Simulation summary

Within one-shot HSE06 on r2SCAN+rVV10 orbitals and geometries, Pmn21-HfO2 (polar orthorhombic) as a freestanding (011) slab 5 cation layers thick (indexed on a 3.4 × 5.1 × 3.8 Å cell, with 2 × (O replaced by 2 F) on each face per 43 Å² cell, faces named by its polarization as cut) (remark: not checked against measurements) is found to have an E(parent bulk) − E(monoclinic P21/c bulk) of 136.2 meV per cation.
a freestanding (011)-oriented ZrO2 thin film 8 cation layers thick, cut from the ferroelectric orthorhombic Pca2_1 phase (polar axis c, bare) was studied in LDA on r2SCAN+rVV10 geometries (remark: not checked against measurements), where its E(parent bulk) − E(monoclinic P21/c bulk) equals 40.1 meV per cation.